First-principles data

Task: estimate the r²SCAN+rVV10 result for bis(acetylacetonato)dicarbonylruthenium adsorbed on a full inhibitor layer of aniline (bound by aniline → C6H6N* + ½ H2; 5.4 per nm²) on clean (111) surface of copper (surface cell area 1.48 nm²).
Answer: min. d(H···H) between adsorbate and inhibitor 2.20 Å, height of the precursor Ru atom above the topmost heavy atom of the undisturbed layer 4.4 Å and net Bader charge on the adsorbed molecule -0.01 e

Q: What does r²SCAN+rVV10 give for bis(ethylcyclopentadienyl)ruthenium adsorbed on a full inhibitor layer of butyltrihydroxysilane (bound by Si(nBu)(OH)3 → SiC4H11O3* + ½ H2; 5.1 per nm²) on clean (0001) surface of ruthenium (surface cell area 1.57 nm²)?
A: The min. d(H···H) between adsorbate and inhibitor is 2.30 Å, the height of the precursor Ru atom above the topmost heavy atom of the undisturbed layer is 2.4 Å and the net Bader charge on the adsorbed molecule is 0.01 e.

Task: estimate the r²SCAN+rVV10 result for tris(tert-butoxy)(hydroxy)silane adsorbed on a full inhibitor layer of butanethiol (bound by BuSH → C4H9S* + ½ H2; 6.1 per nm²), less one molecule per cell, on bare W(110) (1.48 nm² cell) (remark: the reference layer relaxed to a lower form).
Answer: min. d(H···H) between adsorbate and inhibitor 2.00 Å, height of the precursor Si atom above the topmost heavy atom of the undisturbed layer 2.4 Å and net Bader charge on the adsorbed molecule 0.00 e

Task: estimate the r²SCAN+rVV10 result for bis(ethylcyclopentadienyl)ruthenium adsorbed on a full inhibitor layer of benzoic acid (bound by PhCOOH + OH* → C7H5O2* + H2O; 3.4 per nm²) on amorphous SiO2 with 4.1 OH per nm² (1.45 nm² cell) (remark: one patch of a glass that a learned potential made; the slab has a lower form).
Answer: min. d(H···H) between adsorbate and inhibitor 2.28 Å, height of the precursor Ru atom above the topmost heavy atom of the undisturbed layer 0.5 Å and net Bader charge on the adsorbed molecule 0.00 e

Task: estimate the r²SCAN+rVV10 result for dicobalt hexacarbonyl tert-butylacetylene adsorbed on a full inhibitor layer of aniline (bound by aniline → C6H6N* + ½ H2; 4.5 per nm²), less one molecule per cell, on bare TiN(100) (1.78 nm² cell).
Answer: min. d(H···H) between adsorbate and inhibitor 2.24 Å, height of the precursor Co atom above the topmost heavy atom of the undisturbed layer 2.5 Å and net Bader charge on the adsorbed molecule -0.03 e